First-principles data

Crystal & Space group & System & Method & Remark & ΔE$_{sub}$ [eV] \\
\hline
Pb$_{3}$ZrTi$_{2}$O$_{9}$ & Cm & Cl substituting for O (site 3 of 6), sublattice concentration 1/18 & r2SCAN meta-GGA & doubtful: it includes the strain energy of another functional's geometry & 3.1 \\
YRh$_{3}$B & R$\bar{3}$m & Hf substituting for Y, sublattice concentration 1/7 & PET-MAD-S 1.6 (machine-learned potential) & - & -0.3 \\
Hf2Te3S3 & - & Se substituting for Te (site 3 of 3) in a sheet, under +1% of biaxial strain in its plane, 1 in 12 & PET-OMat-S (machine-learned potential) & - & -0.5 \\
In$_{4}$AlSb$_{5}$ & Cm & Ge substituting for In (site 1 of 4), sublattice concentration 1/12 & DFT (PBEsol) & doubtful & 0.7 \\
TiSnS$_{3}$Se & P3m1 & Te substituting for Se, sublattice concentration 1/4 & PET-OMat-S+D3(BJ) (machine-learned potential) & - & 0.5 \\
TiNbCN & R3m & Zr substituting for Ti, 1 in 7 & SevenNet-0 (machine-learned potential) & - & 0.3 \\
Nb & Im-3m & Sn substituting for Nb, 1 in 32 & PET-MAD-S 1.6 (machine-learned potential) & - & -0.7 \\
zinc-blende SiGe & - & B substituting for Si, sublattice concentration 1/16 & DFT (PBE) & doubtful & 0.8 \\
LiBeAs & P4/nmm & Ge substituting for As, 1 in 8 & DFT (PBEsol) & doubtful & 1.2 \\
Sn2SiGe3 & P3m1 & Sb substituting for Ge (next to 1 Si and 3 Sn), 1 in 12 & DFT-LDA & - & 0.7 \\
Zn$_{5}$S$_{4}$Te & Cm & P substituting for S (site 2 of 4), sublattice concentration 1/12 & TPSS & doubtful: it includes the strain energy of another functional's geometry & 1.8 \\
HfZr$_{3}$ & P6$_{3}$/mmc & W substituting for Hf, sublattice concentration 1/6 & rev-vdW-DF2 & doubtful: it includes the strain energy of another functional's geometry & 1.5 \\
costibite (CoSbS) & - & Mn substituting for Co, sublattice concentration 1/8 & PET-OMat-S (machine-learned potential) & - & 0.3 \\
Al$_{2}$PSb & R3m & Sn substituting for Sb, sublattice concentration 1/7 & DFT (PBEsol) & - & 1.0 \\
cubic Y$_{2}$O$_{3}$ & - & Mg substituting for Y (site 2 of 2), sublattice concentration 1/16 & SevenNet-l3i5 (machine-learned potential) & - & 4.6 \\
InGaZnO$_{4}$ & R3m & Ge substituting for Ga, sublattice concentration 1/4 & r2SCAN meta-GGA & - & 2.1 \\